With r²SCAN, we obtain for an O atom (bonded to 2 Ga and 1 Zn; 2.64 Å from the defect) at interstitial H (charge -1; as H on metal; nearest metals Zn at 1.7 Å, In at 2.2 Å, In at 2.2 Å, Ga at 2.9 Å and In at 3.3 Å) in low-density amorphous InGaZnO4 (4.75 g/cm³) (remark: such values missed their lab check; a learned potential made the glass; usually not the lowest form at this charge; includes a lasting rearrangement of the glass) a ¹⁷O quadrupole coupling constant (C_Q) of 5.09 MHz and an electric field gradient asymmetry parameter of 0.77.

Calculations on an O atom (bonded to 2 In and 1 Ga; 3.54 Å from the defect) at interstitial H (charge -1; as H on metal; nearest metals Ga at 1.6 Å, In at 2.7 Å, Zn at 2.8 Å, In at 3.1 Å and Ga at 3.5 Å) in amorphous InGaZnO_x (In/Ga/Zn molar ratio 2/2/1) with LAK on r²SCAN geometries (remark: such values missed their lab check; a learned potential made the glass; usually not the lowest form at this charge; includes a lasting rearrangement of the glass) yield a ¹⁷O quadrupole coupling constant (C_Q) of 4.37 MHz.

Calculations on an O atom (bonded to 3 In and 1 Ga at 1.88 to 2.47 Å) in amorphous InGaZnO_x (In/Ga/Zn molar ratio 3/1/1) (quenched sample no. 1, free of defects) with r²SCAN (remark: such values missed their lab check; a learned potential made the glass) yield a ¹⁷O quadrupole coupling constant (C_Q) of 3.13 MHz and an electric field gradient asymmetry parameter of 0.40.

Calculations on an O atom (bonded to 2 In and 2 Zn; 3.37 Å from the defect) at an O vacancy holding one H (charge +1; as H on metal; the missing O was bonded to 4 In; nearest metals In at 2.0 Å, In at 2.2 Å, In at 2.8 Å, In at 3.0 Å and In at 3.6 Å) in amorphous indium zinc oxide with an atomic In:Zn ratio of 5:1 with HSE06 on r²SCAN geometries (remark: such values missed their lab check; a learned potential made the glass) yield a ¹⁷O quadrupole coupling constant (C_Q) of -3.20 MHz.

With HSE06 on r²SCAN geometries, we obtain for an O atom (bonded to 2 In, 1 Ga and 1 Zn; 3.28 Å from the defect) at an O vacancy (charge 0; the missing O was bonded to 1 In and 2 Ga; nearest metals Ga at 1.4 Å, In at 1.7 Å, Ga at 2.9 Å, Zn at 3.3 Å and Ga at 3.4 Å) in amorphous InGaZnO_x (In/Ga/Zn molar ratio 1/2/1) (remark: such values missed their lab check; a learned potential made the glass) a ¹⁷O quadrupole coupling constant (C_Q) of -2.21 MHz.

Calculations on an O atom (bonded to 1 Ga and 2 Zn at 1.83 to 1.98 Å) in amorphous InGaZnO_x (In/Ga/Zn molar ratio 1/1/2) (quenched sample no. 2, free of defects) with LAK on r²SCAN geometries (remark: such values missed their lab check; a learned potential made the glass) yield a ¹⁷O quadrupole coupling constant (C_Q) of 3.83 MHz.

Calculations on an O atom (of a hydroxyl; neighbours In at 2.25 Å (which has 5 O), In at 2.30 Å (6 O), In at 2.35 Å (6 O); H at 0.996 Å; 1.0 Å from the defect) at interstitial H (charge +1; as a hydroxyl; nearest metals In at 2.6 Å, In at 2.6 Å, In at 2.9 Å, In at 3.0 Å and In at 3.2 Å) in amorphous In2O3 with LAK on r²SCAN geometries (remark: such values missed their lab check; a learned potential made the glass) yield a ¹⁷O quadrupole coupling constant (C_Q) of -5.08 MHz and an electric field gradient asymmetry parameter of 0.54.

With r²SCAN, we obtain for an O atom (bonded to 3 Ga at 1.83 to 2.05 Å) in amorphous indium gallium oxide with an atomic In:Ga ratio of 1:5 (quenched sample no. 1, free of defects) (remark: such values missed their lab check; a learned potential made the glass) a ¹⁷O quadrupole coupling constant (C_Q) of 3.70 MHz and an electric field gradient asymmetry parameter of 0.67.

With r²SCAN, we obtain for an O atom (bonded to 2 Ga and 1 Zn; to 1 In, 1 Ga and 2 Zn without the defect; 3.51 Å from the defect) at an O vacancy holding one H (charge +1; as H on metal; the missing O was bonded to 1 In and 2 Ga; nearest metals Zn at 2.0 Å, In at 2.3 Å, Ga at 2.7 Å, Ga at 3.1 Å and Ga at 3.4 Å) in amorphous In-Ga-Zn oxide (In:Ga:Zn = 1:4:1) (remark: such values missed their lab check; a learned potential made the glass; includes a lasting rearrangement of the glass) a ¹⁷O quadrupole coupling constant (C_Q) of -5.87 MHz and an electric field gradient asymmetry parameter of 0.87.

Calculations on an O atom (bonded to 1 In and 2 Ga at 1.84 to 2.34 Å) in amorphous InGaZnO_x (In/Ga/Zn molar ratio 4/2/3) (quenched sample no. 5, free of defects) with HSE06 on r²SCAN geometries (remark: such values missed their lab check; a learned potential made the glass) yield a ¹⁷O quadrupole coupling constant (C_Q) of 5.63 MHz.

With r²SCAN, we obtain for an O atom (bonded to 3 Ga; 3.36 Å from the defect) at interstitial H (charge +1; as a hydroxyl; nearest metals Ga at 2.4 Å, Ga at 2.6 Å, Ga at 2.6 Å, Ga at 2.8 Å and Ga at 3.4 Å) in amorphous gallium zinc oxide with an atomic Ga:Zn ratio of 5:1 (remark: such values missed their lab check; a learned potential made the glass; includes a lasting rearrangement of the glass) a ¹⁷O quadrupole coupling constant (C_Q) of 4.85 MHz and an electric field gradient asymmetry parameter of 0.53.

Calculations on an O atom (bonded to 1 In and 3 Zn at 1.92 to 2.19 Å) in amorphous InGaZnO_x (In/Ga/Zn molar ratio 1/1/4) (quenched sample no. 4, free of defects) with LAK on r²SCAN geometries (remark: such values missed their lab check; a learned potential made the glass) yield a ¹⁷O quadrupole coupling constant (C_Q) of -2.27 MHz.